| Compound | Space group | System | Functional | Remark | Result | measured |
|---|---|---|---|---|---|---|
| Ti-Ta-Ru-Co compound TiTaRuCo₅ | Pmm2, no. 25 | neutral point defect V_Ti, 32-atom supercell | GGA-PBEsol | - | density of states within about 0.4 eV of the Fermi level 1.363 states/eV per atom; spin polarisation near the Fermi level -11.95 %; net spin moment of the cell 5.12 μB; largest spin moment on one atom 0.634 μB | - |
| Mg-Au-Ga compound Mg₆AuGa | I4/mmm, no. 139 | (100) surface, 4.9-Å-thick slab | HSE06 | - | calculated band gap 0.00 eV | - |
| Ta-W-Mo compound TaW₂Mo₅ | I4/mmm, no. 139 | neutral point defect W_Ta, 32-atom supercell | r²SCAN | - | mean outward shift of the defect site's first shell of neighbours -0.019 Å; largest shift of a host atom 0.019 Å | - |
| Ga₆AsSb₅ | R3, no. 146 | - | HSE06 | - | calculated widest gap near the Fermi level 0.505 eV; calculated gap between filled and empty levels 0.505 eV | - |
| Cr₇Ge (chromium germanide) | R3̄m, no. 166 | pair in the close arrangement | r²SCAN | doubtful: the run may have ended in a false, metastable or unconverged electronic or spin state | density of states within about 0.4 eV of the Fermi level 0.670 states/eV per atom; largest spin moment on one atom 0.000 μB; interaction energy of the pair (negative for attraction) 8.147 eV | - |
| CoNbGe₂ (cobalt niobium germanide) | P4/nmm, no. 129 | - | r²SCAN | - | lattice constant a 3.685 Å; lattice constant c 8.655 Å | - |
| ScSnO2 | R-3m | (11-20) surface, 8.0 Å film | r²SCAN | doubtful | work function 3.43 eV | - |
| NaGdSe2 | R-3m | S substituting for Se, 25% S | LDA | - | net spin moment of the cell 14 μB; largest spin moment on one atom 6.904 μB | - |
| Au-Ag-Zn compound Au₂AgZn | P4/mmm, no. 123 | - | PET-MAD-S 1.6 (machine-learned potential) | - | shear modulus (Hill average) 21.60 GPa; Young's modulus (Hill average) 60.70 GPa; elastic constant C11 119.9 GPa; elastic constant C12 96.94 GPa; elastic constant C13 99.85 GPa; elastic constant C33 123.0 GPa | - |
| W₂TiMoSe₈ (tungsten titanium molybdenum selenide) | Pmm2, no. 25 | neutral point defect Wᵢ, 24-atom supercell | r²SCAN | doubtful: the cells may differ in a second way, such as a distortion that only some of them made, so their differences needn't come from the stated change | density of states within about 0.4 eV of the Fermi level 0.354 states/eV per atom | - |
| ZrTiSnS₆ (zirconium titanium tin sulfide) | - | 2D sheet | HSE06 | - | electron affinity 5.62 eV | - |
| Zr₃O (zirconium oxide) | R3̄c, no. 167 | point defect Nb_Zr, site fraction 1/24 | r²SCAN | - | substitution energy 0.88 eV | - |
| aluminum tetraoxycarbide | Cmc2₁, no. 36 | - | HSE06 | - | calculated widest gap near the Fermi level 5.184 eV; calculated gap between filled and empty levels 5.184 eV | - |
| HfTi2O6 | Cm | neutral O interstitial, 36-atom cell | r²SCAN | - | calculated widest gap near the Fermi level 2.508 eV; calculated gap between filled and empty levels 2.508 eV | - |
| (100)-oriented CdHg₂SSe₂ surface | Cmc2₁, no. 36 | 19.2-Å-thick slab | r²SCAN+SOC | doubtful: it includes the strain energy of another functional's geometry | surface energy 0.17 J/m² | - |
| Sr-Mg-In compound Sr₂MgIn₂ | P4/mbm, no. 127 | point defect Sn_In, site fraction 1/12 | SOGGA | doubtful: it includes the strain energy of another functional's geometry | substitution energy -0.65 eV | - |
| Pb₂ScBiO₆ (lead scandium bismuth oxide) | R3̄, no. 148 | - | SevenNet-l3i5+D3(BJ) (machine-learned potential) | - | highest zone-centre vibration of the computed cell 667.5 cm⁻¹ | - |
| (112̄0)-oriented Mg₂Cd₃SSe₄ surface | R3m, no. 160 | 4.2-Å-thick slab | HSE06 | - | electron affinity 3.33 eV | - |
| 4H-silver iodide | - | 2D sheet, 3-layer | optPBE-vdW | - | calculated band gap 1.68 eV | bulk AgI (phase not stated): band gap 2.8 eV (298 K) |
| Ag-In compound Ag₅In₄ | P1̄, no. 2 | - | GGA-PBEsol | - | lowest optical phonon at the zone centre (negative if imaginary) 43.54 cm⁻¹ | - |
| CaIr2Zn4 | I4/mmm | (101) surface, 8.2 Å film | r²SCAN | - | density of states within about 0.2 eV of the Fermi level 0.555 states/eV per atom | - |
| CrWN2 | R3m | - | BEEF-vdW | not the ground state | magnetic moment 0.64 μB per atom | - |
| (112̄0)-oriented strontium stannate surface | R3̄c, no. 167 | 11.5-Å-thick slab | r²SCAN+D3(BJ)-ATM | - | surface energy 1.53 J/m² | - |
| Zr5Ag | P4/mmm | neutral Zr-on-Ag antisite, 24-atom cell, Ag-rich | mBEEF | doubtful: it includes the strain energy of another functional's geometry | formation energy 1.24 eV | - |
| MnCo₅Ge₃ (manganese cobalt germanide) | P6₃/mcm, no. 193 | point defect Ni_Co (11-fold site), site fraction 1/20 | BEEF-vdW | not the ground state; doubtful: the cells may differ in a second way, such as a distortion that only some of them made, so their differences needn't come from the stated change | density of states within about 0.4 eV of the Fermi level 1.000 states/eV per atom; spin polarisation near the Fermi level -30.51 %; net spin moment of the cell 22.82 μB | - |
| haradaite (SrVSi₂O₇) | - | point defect N_O (site 4 of 4), site fraction 1/28 | WC | doubtful: it includes the strain energy of another functional's geometry | substitution energy 2.91 eV | - |
| SrPb2Te3 | P-3m1 | (11-20) surface, 11.5 Å film | sX-LDA | - | calculated smallest direct gap 1.072 eV | - |
| Mn-Ru-Co compound Mn₄RuCo₃ | Pmmm, no. 47 | point defect Cu_Co (site 1 of 2), site fraction 1/12 | r²SCAN | - | substitution energy 0.15 eV | - |
| Co₂Ni₂GeSi₃ | Pm, no. 6 | neutral point defect V_Si (next to 4 Co, 2 Ni and 2 Si), supercell size: 32 atoms, reference: pure elements | GGA-PBEsol | - | formation energy 3.49 eV | - |
| iodine | P2/c, no. 13 | neutral point defect V_I (site 2 of 2), supercell size: 32 atoms, reference: pure elements | r²SCAN+D3(BJ) | doubtful: it includes the strain energy of another functional's geometry | formation energy 1.31 eV | - |
| Pt-Ni-Al compound Pt₃NiAl₄ | P4/mmm, no. 123 | neutral point defect V_Pt (14-fold site), supercell size: 32 atoms, reference: pure elements | AM05 | doubtful: it includes the strain energy of another functional's geometry | formation energy 1.40 eV | - |
| MgNiSi (magnesium nickel silicide) | Pnma, no. 62 | - | r²SCAN | - | lattice constant a 6.356 Å; lattice constant b 3.951 Å; lattice constant c 6.720 Å; density 4.373 g/cm³; mean distance to the nearest neighbour 2.434 Å; shortest distance between two atoms 2.304 Å | - |